With HSE06, we obtain for Sn_{Ga}-Li_{Zn} in IGZO (space group P2/m, #10) (ordered-cation model, N↑ − N↓ equivalent to 1 μB at q = +1 and 0 μB at q = 0) (remark: such values missed their lab check) an effective phonon energy ħΩ in charge state +1, along the +1/0 configuration coordinate of 27 meV, a relaxation energy in charge state 0, from the equilibrium geometry of charge state +1 of 1.20 eV, a Huang-Rhys parameter for charge state 0, from the relaxed geometry of charge state +1 of 33, an effective phonon energy ħΩ in charge state 0, along the +1/0 configuration coordinate of 32 meV and a PL FWHM (0 K, electron capture, initial charge +1) of 0.52 eV.